Calculated properties

We ran PBE0 on NaAlSi6O(CN2)4N6 in P21 and found that its calculated band gap is 6.46 eV.
We ran r²SCAN on ScHfCo4 in F-43m (no spin) and found that its calculated band gap is 0.00 eV.
When TaNb6Al in R-3m is calculated with r²SCAN, the calculated band gap is 0.00 eV.
We ran PBE0 on AcZrNbO6 in P21/c and found that its calculated band gap is 6.26 eV.
When ZnAu2SnS4 in C2/m is calculated with HSE06, the calculated band gap is 1.09 eV.
When half-Heusler TiNiGe is calculated with r²SCAN+rVV10, the calculated band gap is 0.75 eV.
We ran r²SCAN on TcRh in Pmma and found that its calculated band gap is 0.00 eV.
When DyGaI3Br in P21/c is calculated with HSE06 (remark: 4f levels left out), the calculated band gap is 3.08 eV.
When IrB in F-43m is calculated with HSE06 (remark: without spin-orbit coupling), the calculated band gap is 0.44 eV.
We ran r²SCAN on W5ReC6 in P-62m and found that its calculated band gap is 0.00 eV.
When Cu2Sc2O2SeS in P4mm is calculated with r²SCAN, the calculated band gap is 1.57 eV.
When Li2PdH4 in I4/mmm is calculated with r²SCAN+rVV10, the calculated band gap is 1.59 eV.